Computed values

fluorite IrO2 [Fm-3m] was studied in SevenNet-0 (machine-learned potential) (remark: doubtful: the cell is unstable against strain in DFT), where its longitudinal sound velocity v_l (polycrystalline) equals 5.774 km/s, its S-wave velocity of the polycrystalline material equals 2.512 km/s and its Debye temperature derived from elastic moduli equals 391.6 K.